First-principles data

GGA-PBEsol gives polar orthorhombic (Pca21) Hf0.5Zr0.5O2 with Sr on 3.12% of the cation sites and compensating vacancies on 1.56% of the O sites ((001) film at +3% biaxial strain, one quasi-random Zr16Hf15SrO63 cell, single domain, axis 1 the long one and 3 along the polarization as counted from fluorite) (remark: not checked against measurements) a clamped-film piezoelectric coefficient d33,f along the film normal of -9.39 pm/V.
r²SCAN+rVV10 gives polar orthorhombic Hf0.5Zr0.5O2 (space group Pca2_1) with 6.25% of the cations replaced by Al and 3.12% by W (at zero stress, single quasirandom Zr15Hf14Al2WO64 supercell without domain walls, tensor axes: 1 long axis, 3 along P (P = 0 in fluorite)) (remark: not checked against measurements) an effective thin-film piezoelectric constant d33,f, clamped in plane, along c of -5.19 pm/V.
r²SCAN+rVV10 gives HfO2 (polar orthorhombic Pca2₁) doped with Nd on 6.25% of the cation sublattice and charge-balanced by vacancies on 1.56% of O sites (one Hf30Nd2O63 quasi-random supercell as a single-domain (001) film, equibiaxial strain of -2%, Voigt axes set with 1 on the long axis and 3 on the polarization vector counted from the fluorite structure) (remark: not checked against measurements) a clamped-film piezoelectric coefficient d33,f along the film normal of -2.57 pm/V.
r²SCAN predicts that Hf0.5Zr0.5O2 (polar orthorhombic Pca2₁) doped with Be on 3.12% of the cation sublattice and charge-balanced by vacancies on 1.56% of O sites (one Zr16Hf15BeO63 quasi-random supercell as a single-domain (111) film, equibiaxial strain of 0%, Voigt axes set with 1 on the long axis and 3 on the polarization vector counted from the fluorite structure) (remark: not checked against measurements) has a clamped-film piezoelectric coefficient d33,f along the film normal of -1.90 pm/V.
GGA-PBEsol predicts that La-doped wurtzite Al0.67Sc0.33N with La on 8.33% of cation sites ((0001) film, biaxial strain ε = 0%, one Al28Sc16La4N48 quasirandom cell, no domain walls) (remark: the same calculation in r2SCAN+rVV10 missed its lab check) has a clamped-film piezoelectric coefficient d33,f along the film normal of 13.16 pm/V.
r²SCAN+rVV10 predicts that wurtzite AlN co-doped with Ca (16.7% of cation sites) and Si (16.7% of cation sites) ((0001) film, biaxial strain ε = -1%, one Al32Ca8Si8N48 quasirandom cell, no domain walls) (remark: this method missed its lab check; functionals disagree widely) has a clamped-film piezoelectric coefficient d33,f along the film normal of 2.67 pm/V.
GGA-PBEsol predicts that ZrO2 (polar orthorhombic Pca2₁) doped with Sr on 3.12% of the cation sublattice and charge-balanced by vacancies on 1.56% of O sites (one Zr31SrO63 quasi-random supercell as a single-domain (001) film, equibiaxial strain of +3%, Voigt axes set with 1 on the long axis and 3 on the polarization vector counted from the fluorite structure) (remark: not checked against measurements) has a clamped-film piezoelectric coefficient d33,f along the film normal of -9.33 pm/V.
r²SCAN predicts that In-doped wurtzite AlN with In on 33.3% of cation sites ((0001) film, biaxial strain ε = 0%, one Al32In16N48 quasirandom cell, no domain walls) (remark: the same calculation in r2SCAN+rVV10 missed its lab check) has a clamped-film piezoelectric coefficient d33,f along the film normal of 3.79 pm/V.
GGA-PBEsol predicts that wurtzite AlN co-doped with Ca (16.7% of cation sites) and Ti (16.7% of cation sites) ((0001) film, biaxial strain ε = -2%, one Al32Ca8Ti8N48 quasirandom cell, no domain walls) (remark: the same calculation in r2SCAN+rVV10 missed its lab check) has a clamped-film piezoelectric coefficient d33,f along the film normal of 4.62 pm/V.
LDA predicts that HfO2 (polar orthorhombic Pca2₁) doped with In on 6.25% of the cation sublattice and charge-balanced by vacancies on 1.56% of O sites (one Hf30In2O63 quasi-random supercell as a single-domain (111) film, equibiaxial strain of 0%, Voigt axes set with 1 on the long axis and 3 on the polarization vector counted from the fluorite structure) (remark: not checked against measurements) has a clamped-film piezoelectric coefficient d33,f along the film normal of -1.31 pm/V.
r²SCAN+rVV10 predicts that ZrO2 in space group Pca2₁ (No. 29) ((011)-oriented film, ε = +1% (biaxial), monodomain, x1 along the long cell axis, x3 along P referenced to fluorite) (remark: not checked against measurements) has a clamped-film piezoelectric coefficient d33,f along the film normal of -2.71 pm/V.
LDA gives Y-doped wurtzite GaN with Y on 8.33% of cation sites ((0001) film, biaxial strain ε = +2%, one Ga44Y4N48 quasirandom cell, no domain walls) (remark: the same calculation in r2SCAN+rVV10 missed its lab check) a clamped-film piezoelectric coefficient d33,f along the film normal of 4.88 pm/V.
LDA gives Gd-doped wurtzite AlN with Gd on 16.7% of cation sites ((0001) film, biaxial strain ε = -1%, one Al40Gd8N48 quasirandom cell, no domain walls) (remark: the same calculation in r2SCAN+rVV10 missed its lab check) a clamped-film piezoelectric coefficient d33,f along the film normal of 5.02 pm/V.
GGA-PBEsol predicts that ZrO2 (polar orthorhombic Pca2₁) doped with La on 6.25% of the cation sublattice and charge-balanced by vacancies on 1.56% of O sites (one Zr30La2O63 quasi-random supercell as a single-domain (001) film, equibiaxial strain of +1%, Voigt axes set with 1 on the long axis and 3 on the polarization vector counted from the fluorite structure) (remark: not checked against measurements) has a clamped-film piezoelectric coefficient d33,f along the film normal of -5.72 pm/V.
LDA predicts that Hf0.5Zr0.5O2 (polar orthorhombic Pca2₁) doped with Y on 6.25% of the cation sublattice and charge-balanced by vacancies on 1.56% of O sites (one Hf15Zr15Y2O63 quasi-random supercell as a single-domain (001) film, equibiaxial strain of +2%, Voigt axes set with 1 on the long axis and 3 on the polarization vector counted from the fluorite structure) (remark: not checked against measurements) has a clamped-film piezoelectric coefficient d33,f along the film normal of -5.88 pm/V.
HSE predicts that Al,Ti-codoped polar orthorhombic (Pca2_1) HfO2 with Al on 6.25% and Ti on 3.12% of the cation sites and compensating vacancies on 1.56% of the O sites (at zero stress, single quasirandom Hf29Al2TiO63 supercell without domain walls, tensor axes: 1 long axis, 3 along P (P = 0 in fluorite)) (remark: not checked against measurements) has an effective thin-film piezoelectric constant d33,f, clamped in plane, along c of -4.05 pm/V.
LDA gives Sc-doped wurtzite AlN with Sc on 33.3% of cation sites ((0001) film, biaxial strain ε = 0%, one Al32Sc16N48 quasirandom cell, no domain walls) (remark: not checked against measurements) a clamped-film piezoelectric coefficient d33,f along the film normal of 15.35 pm/V.
LDA gives Ca-doped wurtzite ZnO with Ca on 25% of cation sites ((0001) film, biaxial strain ε = -1%, one Zn36Ca12O48 quasirandom cell, no domain walls) (remark: the same calculation in r2SCAN+rVV10 missed its lab check) a clamped-film piezoelectric coefficient d33,f along the film normal of 10.17 pm/V.
r²SCAN+rVV10 gives Hf0.5Zr0.5O2 (polar orthorhombic Pca2₁) doped with Al on 6.25% of the cation sublattice and charge-balanced by vacancies on 1.56% of O sites (one Hf15Zr15Al2O63 quasi-random supercell as a single-domain (111) film, equibiaxial strain of +1%, Voigt axes set with 1 on the long axis and 3 on the polarization vector counted from the fluorite structure) (remark: not checked against measurements) a clamped-film piezoelectric coefficient d33,f along the film normal of -1.52 pm/V.
LDA gives La-doped wurtzite Al0.75Sc0.25N with La on 16.7% of cation sites ((0001) film, biaxial strain ε = 0%, one Al28Sc12La8N48 quasirandom cell, no domain walls) (remark: the same calculation in r2SCAN+rVV10 missed its lab check) a clamped-film piezoelectric coefficient d33,f along the film normal of 11.25 pm/V.
r²SCAN gives wurtzite AlN with Hf on 6.25% of the cation sites and compensating vacancies on 2.08% of the cation sites ((0001) film at +3% biaxial strain, one quasi-random Al44Hf3N48 cell, single domain) (remark: the same calculation in r2SCAN+rVV10 missed its lab check) a clamped-film piezoelectric coefficient d33,f along the film normal of 10.35 pm/V.
LDA gives Gd,Ti-codoped polar orthorhombic (Pca2_1) ZrO2 with Gd on 6.25% and Ti on 3.12% of the cation sites and compensating vacancies on 1.56% of the O sites (at zero stress, single quasirandom Zr29Gd2TiO63 supercell without domain walls, tensor axes: 1 long axis, 3 along P (P = 0 in fluorite)) (remark: not checked against measurements) an effective thin-film piezoelectric constant d33,f, clamped in plane, along c of -3.87 pm/V.
LDA predicts that HfO2 (polar orthorhombic Pca2₁) doped with Y on 6.25% of the cation sublattice and charge-balanced by vacancies on 1.56% of O sites (one Hf30Y2O63 quasi-random supercell as a single-domain (111) film, equibiaxial strain of +1%, Voigt axes set with 1 on the long axis and 3 on the polarization vector counted from the fluorite structure) (remark: not checked against measurements) has a clamped-film piezoelectric coefficient d33,f along the film normal of -0.61 pm/V.
r²SCAN gives wurtzite AlN co-doped with Mg (16.7% of cation sites) and Zr (16.7% of cation sites) ((0001) film, biaxial strain ε = +2%, one Al32Mg8Zr8N48 quasirandom cell, no domain walls) (remark: the same calculation in r2SCAN+rVV10 missed its lab check) a clamped-film piezoelectric coefficient d33,f along the film normal of 15.83 pm/V.
r²SCAN gives wurtzite Al0.75Sc0.25N with Zr on 6.25% of the cation sites and compensating vacancies on 2.08% of the cation sites ((0001) film at +3% biaxial strain, one quasi-random Al32Sc12Zr3N48 cell, single domain) (remark: the same calculation in r2SCAN+rVV10 missed its lab check; functionals disagree widely) a clamped-film piezoelectric coefficient d33,f along the film normal of 25.95 pm/V.
r²SCAN gives wurtzite GaN co-doped with Zn (8.33% of cation sites) and Ti (8.33% of cation sites) ((0001) film, biaxial strain ε = -2%, one Ga40Zn4Ti4N48 quasirandom cell, no domain walls) (remark: the same calculation in r2SCAN+rVV10 missed its lab check) a clamped-film piezoelectric coefficient d33,f along the film normal of 1.33 pm/V.
GGA-PBEsol gives wurtzite GaN co-doped with Mg (8.33% of cation sites) and Si (8.33% of cation sites) ((0001) film, biaxial strain ε = -2%, one Ga40Mg4Si4N48 quasirandom cell, no domain walls) (remark: the same calculation in r2SCAN+rVV10 missed its lab check) a clamped-film piezoelectric coefficient d33,f along the film normal of 1.36 pm/V.
r²SCAN+rVV10 predicts that wurtzite AlN co-doped with Zn (16.7% of cation sites) and Ti (16.7% of cation sites) ((0001) film, biaxial strain ε = -2%, one Al32Zn8Ti8N48 quasirandom cell, no domain walls) (remark: this method missed its lab check) has a clamped-film piezoelectric coefficient d33,f along the film normal of 3.11 pm/V.
r²SCAN predicts that ZrO2 (polar orthorhombic Pca2₁) doped with Lu on 6.25% of the cation sublattice and charge-balanced by vacancies on 1.56% of O sites (one Zr30Lu2O63 quasi-random supercell as a single-domain (001) film, equibiaxial strain of +2%, Voigt axes set with 1 on the long axis and 3 on the polarization vector counted from the fluorite structure) (remark: not checked against measurements) has a clamped-film piezoelectric coefficient d33,f along the film normal of -5.55 pm/V.
LDA gives Hf0.5Zr0.5O2 (polar orthorhombic Pca2₁) doped with Ba on 6.25% of the cation sublattice and charge-balanced by vacancies on 3.12% of O sites (one Hf15Zr15Ba2O62 quasi-random supercell as a single-domain (111) film, equibiaxial strain of +2%, Voigt axes set with 1 on the long axis and 3 on the polarization vector counted from the fluorite structure) (remark: not checked against measurements; the polar phase is strongly distorted; functionals disagree widely) a clamped-film piezoelectric coefficient d33,f along the film normal of -0.75 pm/V.
LDA gives wurtzite AlN co-doped with Ca (8.33% of cation sites) and Hf (8.33% of cation sites) ((0001) film, biaxial strain ε = 0%, one Al40Ca4Hf4N48 quasirandom cell, no domain walls) (remark: the same calculation in r2SCAN+rVV10 missed its lab check) a clamped-film piezoelectric coefficient d33,f along the film normal of 6.92 pm/V.
r²SCAN+rVV10 gives Hf0.5Zr0.5O2 (polar orthorhombic Pca2₁) doped with Gd on 12.5% of the cation sublattice and charge-balanced by vacancies on 3.12% of O sites (one Hf14Zr14Gd4O62 quasi-random supercell as a single-domain (111) film, equibiaxial strain of -2%, Voigt axes set with 1 on the long axis and 3 on the polarization vector counted from the fluorite structure) (remark: not checked against measurements) a clamped-film piezoelectric coefficient d33,f along the film normal of -2.73 pm/V.